Within DFT-r2SCAN, Ir2 Sn5 Zn3 [P-3m1, #164] is found to have a V/N of 22.4 A^3/atom.
Hf2 Mo3 O10 [P2₁/c, #14] (spin polarization neglected) was studied in DFT-r2SCAN, where its V/N equals 11.2 A^3/atom.
Fe1 Se3 Sn1 [P-1, #2] was studied in HSE06+D3, where its V/N equals 22.3 A^3/atom.
AgCuPtS2 [Cmc21] was studied in r²SCAN+rVV10, where its V/N equals 17.0 A^3/atom.
Co1 Mg1 Sb6 [C2/m, #12] was studied in r²SCAN+rVV10, where its V/N equals 26.5 A^3/atom.
Within r²SCAN+rVV10, RhVS3 [P21/m] is found to have a V/N of 16.9 A^3/atom.
Ca1 Sn6 [R-3m, #166] was studied in DFT-r2SCAN, where its V/N equals 33.9 A^3/atom.
Ru2 Sr1 Te5 [Cmcm, #63] was studied in DFT-r2SCAN, where its V/N equals 27.6 A^3/atom.
Ga1 Ir2 Mn1 [Fm-3m, #225] was studied in DFT-r2SCAN, where its V/N equals 13.9 A^3/atom.
Within r²SCAN+rVV10, Ag1 Cu3 O2 P1 [P-1, #2] is found to have a V/N of 12.7 A^3/atom.
In2 Si1 [C2/m, #12] (spin polarization neglected) was studied in DFT-r2SCAN, where its V/N equals 24.9 A^3/atom.
Within DFT-r2SCAN, Fe1 Mn1 Pt2 [P4/mmm, #123] is found to have a V/N of 14.3 A^3/atom.